Computed values

We ran DD-RSH-CAM on Mg_{Sn} in inverse spinel Zn2SnO4 in P4122 and found that its d_NN(Mg–O) at q = -2 is 2.03 angstrom and its magnesium displacement from the lattice site in the -2 charge state is 0.03 angstrom. We ran DD-PBE0 on HSE06 geometries on the Sb_{Si}–Au_{Si} complex in Si-I (charge -1, spin 1/2, about Cs symmetry, nucleus: Si with 4 Si at 2.36 to 2.37 Å, 5.89 Å from the atom with the most spin, mean of 2 alike) (remark: the isotropic part lacks core polarization) and found that its isotropic part of the ²⁹Si hyperfine tensor is -31.9 MHz and its anisotropic HF interaction constant b for ²⁹Si (defined by A∥ = a + 2b) is -4.20 MHz.